Calculated properties

Within HSE06 on r²SCAN geometries, an O atom (bonded to 3 Ga; 3.84 Å from the defect) at interstitial H (charge -1; as H on metal; nearest metals In at 1.7 Å, Zn at 2.5 Å, Ga at 2.7 Å, Ga at 2.7 Å and Ga at 3.6 Å) in amorphous InGaZnO4 (cooled at 3 K/ps) (remark: such values missed their lab check; a learned potential made the glass; usually not the lowest form at this charge; includes a lasting rearrangement of the glass) is found to have a quadrupole coupling C_Q of ¹⁷O of 3.50 MHz.